formula & system & theory & remark & mean Br-Si ICOHP (added Br bonded to 1 Si) [eV] & mean Br-Si bond order ICOBI (added Br bonded to 1 Si) \\
\hline
Si(111) slab with Br surface coverage of 3.9 atoms per square nanometre, built from the bare (2×2) surface with adatoms and rest atoms & simulation cell with a 1.53 nm² cross-section parallel to the surface & r2SCAN+rVV10 & from a provisional projection & -6.22 & 0.90 \\